First-principles data

Ca2RhGa3 (space group R-3m) was studied in DFT (r2SCAN), where its V<sub>zz</sub>(Ca) equals 0.78 ×10²¹ V/m², its Ca quadrupolar asymmetry parameter η<sub>Q</sub> equals 0.00, its Ca quadrupolar coupling constant C<sub>Q</sub> (absolute value) equals 0.771 MHz, its position of the highest-frequency peak in the calcium NQR spectrum equals 0.165 MHz, its V<sub>zz</sub>(Rh) equals 0.77 ×10²¹ V/m² and its Rh quadrupolar asymmetry parameter η<sub>Q</sub> equals 0.00.

ZnCrSnSe4 (space group Imma) was studied in DFT (r2SCAN), where its V<sub>zz</sub>(Zn) equals 1.64 ×10²¹ V/m², its Zn quadrupolar asymmetry parameter η<sub>Q</sub> equals 0.57, its Zn quadrupolar coupling constant C<sub>Q</sub> (absolute value) equals 4.85 MHz, its position of the highest-frequency peak in the zinc NQR spectrum equals 1.38 MHz, its V<sub>zz</sub>(Cr) equals -0.44 ×10²¹ V/m² and its Cr quadrupolar asymmetry parameter η<sub>Q</sub> equals 0.59.

La3NiAl (space group P42/mnm) was studied in DFT (r2SCAN), where its V<sub>zz</sub>(Ni) equals 9.58 ×10²¹ V/m², its Ni quadrupolar asymmetry parameter η<sub>Q</sub> equals 0.20, its Ni quadrupolar coupling constant C<sub>Q</sub> (absolute value) equals 37.5 MHz, its position of the highest-frequency peak in the nickel NQR spectrum equals 18.9 MHz, its V<sub>zz</sub>(Al) equals -0.77 ×10²¹ V/m² and its Al quadrupolar asymmetry parameter η<sub>Q</sub> equals 0.12.

Within DFT (r2SCAN), BaCoRuP2 (space group I-4m2) is found to have a V<sub>zz</sub>(Ba) of -11.3 ×10²¹ V/m², a Ba quadrupolar asymmetry parameter η<sub>Q</sub> of 0.00, a Ba quadrupolar coupling constant C<sub>Q</sub> (absolute value) of 64.7 MHz, a position of the highest-frequency peak in the barium NQR spectrum of 32.3 MHz, a V<sub>zz</sub>(Co) of -1.55 ×10²¹ V/m² and a Co quadrupolar asymmetry parameter η<sub>Q</sub> of 0.00.

SrCaRu (space group C2/m) was studied in r2SCAN+rVV10, where its V<sub>zz</sub>(Sr) equals -4.48 ×10²¹ V/m², its Sr quadrupolar asymmetry parameter η<sub>Q</sub> equals 0.74, its Sr quadrupolar coupling constant C<sub>Q</sub> (absolute value) equals 33.0 MHz, its position of the highest-frequency peak in the strontium NQR spectrum equals 5.25 MHz, its V<sub>zz</sub>(Ca) equals 2.82 ×10²¹ V/m² and its Ca quadrupolar asymmetry parameter η<sub>Q</sub> equals 0.64.

C<sub>21</sub>H<sub>16</sub>Cl<sub>2</sub>O (space group C2/c) was studied in r2SCAN+rVV10, where its V<sub>zz</sub>(O) equals -17.6 ×10²¹ V/m², its O quadrupolar asymmetry parameter η<sub>Q</sub> equals 0.12, its O quadrupolar coupling constant C<sub>Q</sub> (absolute value) equals 10.9 MHz, its position of the highest-frequency peak in the oxygen NQR spectrum equals 3.26 MHz, its V<sub>zz</sub>(Cl) equals 34.4 ×10²¹ V/m² and its Cl quadrupolar asymmetry parameter η<sub>Q</sub> equals 0.15.

Within DFT (r2SCAN), NiIn<sub>2</sub> (space group Fddd) is found to have a V<sub>zz</sub>(Ni) of -2.23 ×10²¹ V/m², a Ni quadrupolar asymmetry parameter η<sub>Q</sub> of 0.23, a Ni quadrupolar coupling constant C<sub>Q</sub> (absolute value) of 8.74 MHz and a position of the highest-frequency peak in the nickel NQR spectrum of 4.41 MHz.

Within DFT (r2SCAN), Li<sub>4</sub>Ca<sub>3</sub>Si<sub>2</sub>N<sub>6</sub> (space group C2/m) is found to have a V<sub>zz</sub>(Li) of 0.23 ×10²¹ V/m², a Li quadrupolar asymmetry parameter η<sub>Q</sub> of 0.39, a Li quadrupolar coupling constant C<sub>Q</sub> (absolute value) of 0.223 MHz, a position of the highest-frequency peak in the lithium NQR spectrum of 0.114 MHz, a V<sub>zz</sub>(Si) of -3.78 ×10²¹ V/m² and a Si quadrupolar asymmetry parameter η<sub>Q</sub> of 0.99.

NaMgIn2Cl5 (space group Cmc21) was studied in r2SCAN+rVV10, where its V<sub>zz</sub>(Na) equals 0.92 ×10²¹ V/m², its Na quadrupolar asymmetry parameter η<sub>Q</sub> equals 0.82, its Na quadrupolar coupling constant C<sub>Q</sub> (absolute value) equals 2.31 MHz, its position of the highest-frequency peak in the sodium NQR spectrum equals 1.28 MHz, its V<sub>zz</sub>(Mg) equals -0.42 ×10²¹ V/m² and its Mg quadrupolar asymmetry parameter η<sub>Q</sub> equals 0.20.

La2NiHfS5 (space group Cmc21) was studied in DFT (r2SCAN), where its V<sub>zz</sub>(Ni) equals -3.16 ×10²¹ V/m², its Ni quadrupolar asymmetry parameter η<sub>Q</sub> equals 0.53, its Ni quadrupolar coupling constant C<sub>Q</sub> (absolute value) equals 12.4 MHz, its position of the highest-frequency peak in the nickel NQR spectrum equals 6.46 MHz, its V<sub>zz</sub>(Hf) equals -16.0 ×10²¹ V/m² and its Hf quadrupolar asymmetry parameter η<sub>Q</sub> equals 0.74.

Within r2SCAN+rVV10, C10H14O (space group Cmc21) is found to have a V<sub>zz</sub>(O) of -18.3 ×10²¹ V/m², an O quadrupolar asymmetry parameter η<sub>Q</sub> of 0.32, an O quadrupolar coupling constant C<sub>Q</sub> (absolute value) of 11.3 MHz and a position of the highest-frequency peak in the oxygen NQR spectrum of 3.34 MHz.

LiPtIO<sub>6</sub> (space group P-31c) was studied in DFT (r2SCAN), where its V<sub>zz</sub>(Li) equals -0.024 ×10²¹ V/m², its Li quadrupolar asymmetry parameter η<sub>Q</sub> equals 0.00, its Li quadrupolar coupling constant C<sub>Q</sub> (absolute value) equals 0.023 MHz, its position of the highest-frequency peak in the lithium NQR spectrum equals 0.012 MHz, its V<sub>zz</sub>(I) equals 8.31 ×10²¹ V/m² and its I quadrupolar asymmetry parameter η<sub>Q</sub> equals 0.00.

Within DFT (r2SCAN), Ti<sub>8</sub>IrSn<sub>2</sub> (space group Immm) is found to have a V<sub>zz</sub>(Sn) of -6.11 ×10²¹ V/m² and a Sn quadrupolar asymmetry parameter η<sub>Q</sub> of 0.67.

IrI3 (iridium(III) iodide) (space group No. 148) was studied in r2SCAN+rVV10, where its V<sub>zz</sub>(I) equals -67.5 ×10²¹ V/m², its I quadrupolar asymmetry parameter η<sub>Q</sub> equals 0.32, its I quadrupolar coupling constant C<sub>Q</sub> (absolute value) equals 1122 MHz and its position of the highest-frequency peak in the iodine NQR spectrum equals 330 MHz.

NaTl(SO<sub>4</sub>)<sub>2</sub> (space group C2/m) was studied in DFT (r2SCAN), where its V<sub>zz</sub>(S) equals -2.94 ×10²¹ V/m², its S quadrupolar asymmetry parameter η<sub>Q</sub> equals 0.14, its S quadrupolar coupling constant C<sub>Q</sub> (absolute value) equals 4.94 MHz and its position of the highest-frequency peak in the sulfur NQR spectrum equals 2.48 MHz.

Within DFT (r2SCAN), LaAgSn (space group P-6m2) is found to have a V<sub>zz</sub>(La) of -1.30 ×10²¹ V/m², a La quadrupolar asymmetry parameter η<sub>Q</sub> of 0.00, a La quadrupolar coupling constant C<sub>Q</sub> (absolute value) of 6.48 MHz, a position of the highest-frequency peak in the lanthanum NQR spectrum of 1.39 MHz, a V<sub>zz</sub>(Ag) of 13.2 ×10²¹ V/m² and an Ag quadrupolar asymmetry parameter η<sub>Q</sub> of 0.00.

Within DFT (r2SCAN), NaPdPS<sub>4</sub> (space group I4/mcm) is found to have a V<sub>zz</sub>(S) of 15.2 ×10²¹ V/m², a S quadrupolar asymmetry parameter η<sub>Q</sub> of 0.90, a S quadrupolar coupling constant C<sub>Q</sub> (absolute value) of 25.6 MHz and a position of the highest-frequency peak in the sulfur NQR spectrum of 14.4 MHz.

Within DFT (r2SCAN), Mg<sub>3</sub>Rh<sub>2</sub>Cd<sub>3</sub> (space group P-62m) is found to have a V<sub>zz</sub>(Mg) of 2.09 ×10²¹ V/m², a Mg quadrupolar asymmetry parameter η<sub>Q</sub> of 0.54, a Mg quadrupolar coupling constant C<sub>Q</sub> (absolute value) of 10.0 MHz, a position of the highest-frequency peak in the magnesium NQR spectrum of 2.87 MHz, a V<sub>zz</sub>(Rh) of -2.64 ×10²¹ V/m² and a Rh quadrupolar asymmetry parameter η<sub>Q</sub> of 0.00.

Sc3InP (space group Pm-3m) was studied in DFT (r2SCAN), where its V<sub>zz</sub>(Sc) equals -7.95 ×10²¹ V/m², its Sc quadrupolar asymmetry parameter η<sub>Q</sub> equals 0.00, its Sc quadrupolar coupling constant C<sub>Q</sub> (absolute value) equals 42.3 MHz, its position of the highest-frequency peak in the scandium NQR spectrum equals 9.07 MHz, its V<sub>zz</sub>(In) equals 0.00 ×10²¹ V/m² and its V<sub>zz</sub>(P) equals 0.00 ×10²¹ V/m².

Ca<sub>3</sub>Ag<sub>4</sub>Sn<sub>2</sub> (space group C2/m) was studied in DFT (r2SCAN), where its V<sub>zz</sub>(Sn) equals 16.9 ×10²¹ V/m² and its Sn quadrupolar asymmetry parameter η<sub>Q</sub> equals 0.03.

Within DFT (r2SCAN), AcIrAsO (space group P4/nmm) is found to have a V<sub>zz</sub>(Ac) of 2.43 ×10²¹ V/m², an Ac quadrupolar asymmetry parameter η<sub>Q</sub> of 0.00, a V<sub>zz</sub>(As) of -7.30 ×10²¹ V/m², an As quadrupolar asymmetry parameter η<sub>Q</sub> of 0.00, an As quadrupolar coupling constant C<sub>Q</sub> (absolute value) of 54.9 MHz and a position of the highest-frequency peak in the arsenic NQR spectrum of 27.4 MHz.

CsK<sub>2</sub>FeH<sub>6</sub> (space group I4/mmm) was studied in DFT (r2SCAN), where its V<sub>zz</sub>(Cs) equals 7.04 ×10²¹ V/m², its Cs quadrupolar asymmetry parameter η<sub>Q</sub> equals 0.00, its Cs quadrupolar coupling constant C<sub>Q</sub> (absolute value) equals 0.584 MHz, its position of the highest-frequency peak in the cesium NQR spectrum equals 0.125 MHz, its V<sub>zz</sub>(K) equals -2.17 ×10²¹ V/m² and its K quadrupolar asymmetry parameter η<sub>Q</sub> equals 0.00.

Within DFT (r2SCAN), Mg<sub>8</sub>Zn<sub>2</sub>In (space group C2/m) is found to have a V<sub>zz</sub>(Zn) of 3.32 ×10²¹ V/m², a Zn quadrupolar asymmetry parameter η<sub>Q</sub> of 0.39, a Zn quadrupolar coupling constant C<sub>Q</sub> (absolute value) of 9.78 MHz, a position of the highest-frequency peak in the zinc NQR spectrum of 2.85 MHz, a V<sub>zz</sub>(In) of 5.36 ×10²¹ V/m² and an In quadrupolar asymmetry parameter η<sub>Q</sub> of 0.36.

Within DFT (r2SCAN), Y<sub>2</sub>PdPt<sub>5</sub> (space group Pbam) is found to have a V<sub>zz</sub>(Y) of -0.87 ×10²¹ V/m², an Y quadrupolar asymmetry parameter η<sub>Q</sub> of 0.12, a V<sub>zz</sub>(Pd) of -7.31 ×10²¹ V/m², a Pd quadrupolar asymmetry parameter η<sub>Q</sub> of 0.05, a Pd quadrupolar coupling constant C<sub>Q</sub> (absolute value) of 117 MHz and a position of the highest-frequency peak in the palladium NQR spectrum of 35.0 MHz.